Computed values

When a Hf atom (bonded to 6 O at 1.94 to 2.55 Å; 1.9 Å from the defect's centre; 2.4 Å into the amorphous HfO2 from the interface) at an O vacancy (charge 0; 4.2 Å into the amorphous HfO2 from the interface) in a stack of amorphous HfO2 on monolayer WSe2 is calculated with r2SCAN ΔSCF on HSE06+D3(BJ) geometries (remark: atoms' shifts narrowly missed their lab check; one small model of the interface; the frozen core made Hf's shifts 21% too large in test molecules), the ΔE_B(Hf 4f) relative to the same atom in the defect-free system is -0.52 eV.
When a Hf atom (bonded to 5 O at 1.95 to 2.12 Å; 2.1 Å from the defect's centre; 1.7 Å into the monoclinic HfO2 from the interface) at an O vacancy (charge +2; 3.5 Å into the monoclinic HfO2 from the interface) in a stack of (001)-oriented monoclinic HfO2 on amorphous SiO2 is calculated with PBEsol ΔSCF on HSE06 geometries (remark: atoms' shifts narrowly missed their lab check; one small model of the interface; atoms move off their sites; the defect has rebonded away from its first site; the frozen core made Hf's shifts 21% too large in test molecules), the ΔBE of Hf 4f (reference: mean line inside monoclinic HfO2, defect absent) is 1.01 eV, the Hf 4f core-level shift in the initial-state approximation, referenced to the average over interior sites of defect-free m-HfO2 is 0.92 eV and the final-state binding-energy shift ΔE_final of Hf 4f w.r.t. the interior average of pristine monoclinic-phase HfO2 is 0.09 eV.